clean Ru(0001) surface, reaction HfCp(NMe2)3 → C11H22HfN3* + H* (by C-H scission; HfCp(NMe2)3 = (cyclopentadienyl)tris(dimethylamido)hafnium) at a full inhibitor layer of benzaldehyde (bound by benzaldehyde → C7H5O* + ½ H2; 2.5 per nm²), less one molecule per cell,, slab cell with a surface area of 1.57 nm²
functional: optB88-vdW//r2SCAN+rVV10
remark: not checked against measurements
reaction energy to the adsorbed products, relative to the separated reactants: -0.81 eV

the reaction N2H4* → 2 NH2* on Mo(110) precovered with 7.1 NH per nm², 1.12 nm² cell
functional: RPBE//rev-vdW-DF2
remark: not checked against measurements; the layer has a lower arrangement that the search missed; the search may have missed a lower arrangement of the layer
energy of reaction with all species adsorbed separately: -2.74 eV